Simulation summary

Formula & System & Theory & Remark & Result \\
\hline
bare Ru(0001) & reaction OMe* → H2C=O* + H* (ligand's decomposition on a metal; following MeOH → OMe* + H), 1.01 nm² cell & r2SCAN+rVV10 & - & Bader charge of the reacting C atom at the transition state 0.43 e; Bader charge of the reacting O atom at the transition state -1.03 e; Bader charge of the reacting H atom at the transition state -0.04 e \\
SiH2(NEt2)2 adsorbed on hydroxylated monoclinic ZrO2(-111), with 4.5 bridging OH per nm² & coverage 0.75 per nm², intact & r2SCAN+rVV10 & a bond of the surface opens & minimum N-Zr distance between adsorbate N and surface Zr 2.58 Å; minimum H-Zr distance between adsorbate H and surface Zr 2.15 Å; minimum Si-O distance between adsorbate Si and surface O 1.71 Å; shortest O-H···N hydrogen bond length, from surface H to acceptor N 1.90 Å; largest change in Si-H bond length on adsorption 0.106 Å; largest change in Si-N bond length on adsorption 0.088 Å \\